Calculated properties

r2SCAN gives Ge1 S4 Sc6 Sn1 (C2/m, monoclinic) ([010] axis strained by +2%, remaining dimensions unchanged) a density of states within about 0.4 eV of the Fermi level of 0.506 states/eV per atom, an energy relative to the unstrained cell of 3.388 meV/atom and a uniaxial stress, positive in tension of 2.620 GPa. PBEsol+SOC gives Ga3 In3 P1 Sb5 (Pmm2, orthorhombic) a density of states within about 0.4 eV of the Fermi level of 0.418 states/eV per atom. PBEsol predicts that dichromium phosphide (Pnma, orthorhombic) has a density of states within about 0.4 eV of the Fermi level of 1.038 states/eV per atom, a spin polarisation near the Fermi level of 1.46 % and a largest spin moment on one atom of 1.018 μB. HSE06 gives B1 Ga2 N2 Sb1 (P3m1, trigonal) (using the Al2BN2Sb cell parameters) a density of states within about 0.4 eV of the Fermi level of 0.084 states/eV per atom. r2SCAN gives Ni3Pd intermetallic (I4/mmm, tetragonal) (ferromagnetic) a density of states within about 0.4 eV of the Fermi level of 1.171 states/eV per atom, a spin polarisation near the Fermi level of -78.40 % and a largest spin moment on one atom of 0.835 μB. r²SCAN+rVV10 gives Ge1 Se1 Te1 (P-3m1, trigonal) (using the PtTeSe cell parameters) a density of states within about 0.4 eV of the Fermi level of 0.495 states/eV per atom. AM05 predicts that Sn7Ge5Pb2 (Cm) has a density of states within about 0.4 eV of the Fermi level of 0.116 states/eV per atom. HSEsol predicts that Au8 In2 Pb1 Sb4 Sn1 (Cmmm, orthorhombic) has a density of states within about 0.4 eV of the Fermi level of 0.371 states/eV per atom. PBEsol gives Ca2Sc3Se6 (calcium scandium selenide) (C2/m, monoclinic) a density of states within about 0.4 eV of the Fermi level of 0.324 states/eV per atom, a shear modulus (Hill average) of 36.85 GPa, a Young's modulus (Hill average) of 90.55 GPa, a Poisson's ratio (Hill average) of 0.229, a longitudinal speed of sound in a polycrystal of 4.864 km/s and a transverse speed of sound in a polycrystal of 2.884 km/s. r2SCAN gives TaTi3V6W2 (R-3m) (R-3m order with 12% unlike pairs) a density of states within about 0.4 eV of the Fermi level of 1.510 states/eV per atom and an energy relative to the R3m order of 0.623 meV/atom. LDA gives CoAg7 intermetallic (I4/mmm, tetragonal) a density of states within about 0.4 eV of the Fermi level of 0.750 states/eV per atom and a largest spin moment on one atom of 1.511 μB. HSEsol gives InGaAlTe4 (indium gallium aluminum telluride) (P-4, tetragonal) (P-4 chemical order, 67% hetero-pairs) a density of states within about 0.4 eV of the Fermi level of 0.271 states/eV per atom. LAK gives Pd7Ni2Sn2Sb (P-3m1) (at 12 GPa) a density of states within about 0.4 eV of the Fermi level of 0.436 states/eV per atom. LDA predicts that Ga4 S1 Se1 Te6 Tl4 (Pm, monoclinic) has a density of states within about 0.4 eV of the Fermi level of 0.327 states/eV per atom. r²SCAN+D3(BJ) predicts that HfVSn2S8 (hafnium vanadium tin sulfide) (P3m1, trigonal) ((0001) plane strained biaxially by +0.5%) has a density of states within about 0.4 eV of the Fermi level of 0.231 states/eV per atom, a spin polarisation near the Fermi level of 86.75 %, a largest spin moment on one atom of 1.359 μB, an energy relative to the unstrained cell of 0.453 meV/atom and a mean in-plane stress, positive in tension of 0.643 GPa. WC gives Ruddlesden–Popper Sr3V2O7 (I4/mmm, tetragonal) a density of states within about 0.4 eV of the Fermi level of 0.330 states/eV per atom, a spin polarisation near the Fermi level of 6.63 % and a largest spin moment on one atom of 0.144 μB.